DFT results

Crystal, Symmetry, Functional, Result, experiment
MnSb2N4H8S4, C2/c, r2SCAN+rVV10 shifted to the HSE06 gap, static index of refraction (electronic only) 2.35; ε_∞ 5.51; refractive index at a wavelength of 589 nm 2.52; Δn(λ → ∞) 0.253; birefringence Δn at 589 nm 0.343; energy at which direct absorption first reaches 1 per micrometre 2.51 eV, -
Pb2(CO3)Cl2, P4/mbm, r2SCAN shifted to the HSE06 gap, static index of refraction (electronic only) 2.07; ε_∞ 4.30; refractive index at a wavelength of 589 nm 2.14; Δn(λ → ∞) 0.006; birefringence Δn at 589 nm 0.001; reciprocal dispersive power 23, "refractive index 2.12 (phosgenite, at 589 nm, anisotropic crystal), size of the birefringence 0.028 (phosgenite, at 589 nm)"
triclinic AlAuBr₃Cl, P1, r2SCAN+rVV10 shifted to the HSE06 gap, static index of refraction (electronic only) 1.86; ε_∞ 3.44; refractive index at a wavelength of 589 nm 1.90; Δn(λ → ∞) 0.165; birefringence Δn at 589 nm 0.178; reciprocal dispersive power 31, -
monoclinic RuCoY₂O₆, P2₁/c, r2SCAN+U shifted to the HSE06 gap, static index of refraction (electronic only) 2.32; ε_∞ 5.39; refractive index at a wavelength of 589 nm 2.47; Δn(λ → ∞) 0.057; birefringence Δn at 589 nm 0.136; energy at which direct absorption first reaches 1 per micrometre 1.96 eV, -